Calculated properties

Ti substituting for In at the I1 intrinsic stacking fault on (0001) in InN (P6_3mc, #186) (in the q = +1 charge state) was studied in DFT (r2SCAN), where its Q_Bader(Ti), site nearest the fault plane equals 2.05 e, its nearest-neighbor distance of Ti on the site nearest the fault plane equals 1.96 Å, its net atomic charge of Ti from Bader analysis, far from the fault equals 2.05 e and its distance between Ti and its closest neighboring atom, far from the fault equals 1.949 Å.
A C atom (bonded to 2 H and C, and to Ru of the surface) of intact adsorbed GaEt3 on bare RuAl(110) (coverage 1.00 per nm²) was studied in r2SCAN ΔSCF on r2SCAN+rVV10 geometries (remark: its lab check passed, but had no case like this; partly dissociated, with a bond stretched by over 18%; at best metastable, as a reacted form is lower), where its C 1s core-level binding energy relative to E_F (calibrated against one experimental peak) equals 283.79 eV.
the reaction Al(N(CH3)2)2(EtCp)* → Al(N(CH3)2)(EtCp)* + N(CH3)2* on Al/Ir-terminated IrAl(110) was studied in harmonic transition-state theory on RPBE//rev-vdW-DF2, where its log10 k_fwd (s⁻¹) at 200 °C equals 2.2, its log10 k_fwd (s⁻¹) at 300 °C equals 4.2, its log10 k_fwd (s⁻¹) at 400 °C equals 5.5, its log10 of the backward rate constant in site⁻¹ s⁻¹ at 300 °C and unit coverages equals 1.3 and its base-10 logarithm of the reactive sticking coefficient at 300 °C equals -9.0.
vacant O site near the boundary between non-crystalline HfO2 and non-crystalline In3GaZn2O8 (0.1 Å from interface 1 in a-HfO2, coordinated by 2 Hf and 1 Zn, E_F at the a-In3GaZn2O8 VBM, chemical potential referenced to O2 molecules) was studied in hybrid DFT (HSE06) (remark: one site in one model; not checked against measurements), where its formation energy of the 0 charge state equals 4.98 eV.
Within hybrid DFT (HSE06), the Si_{Sn}–V_{Sn} pair in cassiterite (SnO2) (in the most stable geometry along its diffusion pathway) (remark: a rival form or path lies close; not checked against measurements) is found to have a relaxation volume (charge state -4, electron reservoir at the VBM) of -3.0 Å3 and a relaxation volume in charge state -4 with the Fermi level at the conduction band minimum of -38.2 Å3.
SiH3(NMe2) adsorbed on hydroxylated β-Ga2O3(010), with 5.8 terminal OH and 5.8 bridging OH per nm² (coverage 0.73 × 10¹⁴ cm⁻², molecular state) was studied in HSE06-D3//r2SCAN+rVV10 (remark: not checked against measurements), where its adsorption energy (negative if bound) equals -0.77 eV.
Within HSE06 on r2SCAN geometries, an H atom (neighbours Ga at 1.54 Å (which has 3 O); nearest O at 2.44 and 2.52 Å) at interstitial H (charge -1; as H on metal; nearest metals Ga at 1.5 Å, Zn at 2.5 Å, In at 2.5 Å, Ga at 3.0 Å and Zn at 3.4 Å) in amorphous 1:3:2 indium-gallium-zinc oxide (remark: such values missed their lab check, which had only other elements; a learned potential made the glass; usually not the lowest form at this charge) is found to have a ²H quadrupole coupling constant C_Q of 0.082 MHz and an EFG tensor asymmetry of 0.13.
Within DFT (r2SCAN), a Ga atom (bonded to 4 O; 2.32 Å from the defect) at interstitial H (charge +1; as a hydroxyl; nearest metals Ga at 2.3 Å, Zn at 2.5 Å, Zn at 2.6 Å, Ga at 2.6 Å and Zn at 2.8 Å) in amorphous InGaZnO4 quenched at 270 K/ps (remark: not checked against measurements; a learned potential made the glass; includes a lasting rearrangement of the glass; without the cell's charged background, about 0.2 eV higher per unit of positive charge; with the core hole its sign may differ) is found to have a Ga 1s BE shift (initial state only) vs. mean Ga BE of the defect-free film of 0.34 eV and a Ga 1s BE shift (initial state only, same atom, defective minus pristine) of 0.27 eV.
the second transition state in the aqueous cleavage of the Si-O bond of Si(OH)-O at a corner of the cube Si8O12, whose other corners bear H (a cluster model of SiO2) by OH⁻ (3 further explicit waters, etchant at 1 mol/L, associative path; at this point: Si-O breaks) was studied in ωB97M-V/SMD//B3LYP-D4, where its Wiberg bond index of the Si–O bond to the leaving group equals 0.22, its IAO charge on the central Si atom equals 1.90 e and its q_IAO(leaving O) equals -1.04 e.
Within harmonic transition-state theory on rev-vdW-DF2, NH3(ad) + Cl(ad) → NH2(ad) + HCl(ad) on RhSi(011) (MnP prototype, Si termination, b < a < c) (remark: this method missed its lab check on barriers; a lower minimum lies just before the saddle) is found to have a log10 of the forward rate constant in s⁻¹ at 200 °C, per site at unit coverages of 1.5, a log10 of the forward rate constant in s⁻¹ at 300 °C, per site at unit coverages of 3.7 and a log10 of the forward rate constant in s⁻¹ at 400 °C, per site at unit coverages of 5.2.
Within DD-PBE0 on HSE06 geometries, the V_{Si}–O_{i} pair in c-Si (charge -1, spin 1/2, about C2v symmetry, nucleus: Si with 4 Si at 2.35 to 2.36 Å, 3.94 Å from the atom with the most spin, mean of 4 alike) (remark: the isotropic part lacks core polarization) is found to have a Fermi-contact hyperfine coupling a for silicon-29 of -15.6 MHz and a b(²⁹Si) (A∥ = a + 2b) of -2.09 MHz.
N on Si's site near the interface of HfO2/SiO2 on Si0.75Ge0.25(001) strained to Si (2.7 Å into Si0.75Ge0.25 from interface 1 (top (001) face of Si0.75Ge0.25, in contact with SiO2)) was studied in DFT (r2SCAN) (remark: one site in one model; shallow levels aren't counted), where its stable charge state q at E_F = E_V (Si0.75Ge0.25) equals 0.00 e and its stable charge state for the Fermi level at the Si0.75Ge0.25 conduction band minimum equals -1 e.
Sb on Si's site at the double Shockley stacking fault (6,2) on (0001) in SiC (P63mc) (4H polytype, Zhdanov numbers counted towards the Si face, charge +1) was studied in HSE06 on r2SCAN geometries (VASP) (remark: not checked against measurements; uncertain by about 0.01 eV from the potential step across the fault), where its segregation energy (on the site nearest the fault plane, negative if bound, from the bulk's hexagonal site, from the side of the polar fault on which the guest's energy is lower) equals 0.117 eV and its segregation energy (on the lowest site near the fault, negative if bound, from the bulk's hexagonal site, from the side of the polar fault on which the guest's energy is lower) equals 0.048 eV.
Within RPA on r2SCAN's orbitals, an added Na atom in a-TiSi2O6 (charge q = +1, average of all cells) (remark: not checked against measurements; a learned potential made the glass; from 1 of 2 cells) is found to have a ΔE_m relative to r2SCAN for migration 10 Å from the lowest site of -0.10 eV.
Within transition-state theory on optB88-vdW//r2SCAN+rVV10, the reaction [C11H19O2]* + HfCp(NMe2)3 → NMe2* + [C11H19O2]Hf(C5H5)(NMe2)2* (HfCp(NMe2)3 = (cyclopentadienyl)tris(dimethylamido)hafnium) at a full inhibitor layer of 2,2,6,6-tetramethyl-3,5-heptanedione (enol) (bound by Hthd → C11H19O2* + ½ H2; 1.3 per nm²) on pristine W(110) (supercell area 1.48 nm², p_gas = 10 Pa) (remark: not checked against measurements; from a constrained structure, not a true saddle; with estimated vibrations) is found to have a log10 of the first-order rate constant for reaction of the adsorbed species, in s⁻¹, at 250 °C of -51.4.
A C atom (in C2F3O2; bonded to 2 O and C) of the adsorbed product of the step OH* + CF3COOH → O2CCF3* + H2O on OH-terminated m-ZrO2(-111) (4.5 bridging OH nm⁻²) (surface coverage 0.75 nm⁻²) was studied in r2SCAN+rVV10 (remark: the product may have lower forms), where its shortest C–O bond length equals 1.24 Å, its longest C–O bond length equals 1.26 Å, its C-C bond distance equals 1.55 Å and its perpendicular height above the outermost heavy atom of the adsorbate-free substrate equals 1.1 Å.